Computed values

formula & case & theory & remark & areal density of Hf(film)–Mo(electrode) contacts [per nm²] & shortest contact distance between film Hf and electrode Mo atoms [angstrom] & mean interfacial bond length between film Hf and electrode Mo [angstrom] \\
\hline
ferroelectric Pca2_1 Hf$_{0.5}$Zr$_{0.5}$O$_{2}$(111) film sandwiched between Mo-terminated MoN(0001) electrodes under short-circuit conditions & 6 cation planes thick, ordered alloy, NiAs-type MoN strained to fit the film, abrupt single-domain model, polarization counted from cubic fluorite, at the interface that the polarization points away from & r2SCAN+rVV10 & not checked against measurements; the electrode is strained by up to 5.4% & 15.5 & 2.99 & 3.39 \\
shorted FeCAP made of (001)-oriented Pca21 Hf$_{0.5}$Zr$_{0.5}$O$_{2}$ and Mo(110) electrodes & 8 cation planes thick, ordered alloy, bcc Mo strained to fit the film, abrupt single-domain model, polarization counted from cubic fluorite, with La in place of all the outermost cations and 1/2 O removed for each outermost cation at its top interface, polarized away from the top interface, at the interface that the polarization points toward & r2SCAN+rVV10 & not checked against measurements; the film reconstructed here & 13.9 & 2.81 & 3.27 \\